HSE06 gives monoclinic molybdenum pentafluoride (No. 15) a calculated band gap of 1.87 eV.